{"compound": "gas-phase reaction of RhCl(CO)2 with GeH4 giving the oxidative-addition product RhH(GeH3)Cl(CO)2", "method": "transition-state theory with Eckart tunneling on ωB97M-V//ωB97X-D3(BJ)", "remark": "this method missed its lab check on rates; in ωB97M-V at 300 °C it's limited by collisions, so only an upper bound; overstated, as the saddle lies below the reactants; may be far slower at low pressure", "log10 rate constant (cm3 molecule-1 s-1, 100 °C, high-P limit)": -9.5, "log10 rate constant (cm3 molecule-1 s-1, 200 °C, high-P limit)": -9.5, "log10 rate constant (cm3 molecule-1 s-1, 300 °C, high-P limit)": -9.4, "log10 rate constant (cm3 molecule-1 s-1, 400 °C, high-P limit)": -9.4}